| Compound | Space group | measured | Method | Result |
|---|---|---|---|---|
| orthorhombic TlPbI₃ | No. 63 | band gap 2.3 eV, density 6.6 g/cm³ (measured density) | HSEsol | computed Eg^dir 2.70 eV; volumetric mass density 6.55 g cm⁻³; formation energy ΔEcp relative to the most competing phases -1 meV/atom |
| rhombohedral La₂Ir₃Si | No. 166 | - | PBE | mean atomic volume 18.9 Å3/atom |
| MgPtPb | Pnma | - | r²SCAN | magnetization M 0.00 μB per atom |
| monoclinic MnHPO₄ | No. 15 | - | r2SCAN+U | maximum on-site magnetic moment 4.30 μB; saturation magnetization 0.00 T; energetic preference for ferromagnetism over the lowest-lying alternative ordering -5 meV per magnetic atom |
| tetragonal RbCoZnP₂ | No. 119 | - | r²SCAN | heat of formation -0.35 eV per atom |
| Na2NbSbO6 | R3 | - | HSE06 | computed energy gap 4.50 eV |
| monoclinic LiAgF₄ | No. 12 | - | r²SCAN | volumetric mass density 4.34 g cm⁻³; atomisation energy per atom 3.18 eV per atom |
| orthorhombic LaRhS₃ | No. 62 | - | PBE | computed Eg^dir 0.24 eV |
| tetragonal Cs₂AgCuF₆ | No. 136 | - | r²SCAN | formation energy ΔEcp relative to the most competing phases 13 meV/atom |
| cubic Ta₂W | No. 227 | - | PBE | volumetric mass density 16.69 g cm⁻³; formation energy ΔEcp relative to the most competing phases 435 meV/atom; atomisation energy per atom 7.83 eV per atom; N(EF) 0.53 per eV per atom |
| Na4NiOF4 | Cm | - | r2SCAN+U | heat of formation -2.55 eV per atom |
| monoclinic KCr₂O₄ | No. 12 | - | PBE | heat of formation -1.92 eV per atom |